With r2SCAN molecular dynamics, we obtain for a primary knock-on oxygen atom in IGZO (layered, Ga/Zn-ordered structure, axes b < a < c, bonded to 2 Ga and 2 Zn, 182-atom cell at 0 K, kicked along [1 -0.3 -0.75], 42° from pointing at a bonded neighbour, on a line that passes 0.3 Å from the O atom 2.6 Å ahead) (remark: not checked against measurements) an energy stored in the relaxed damage (after a recoil of 24.8 eV) of 5.97 eV.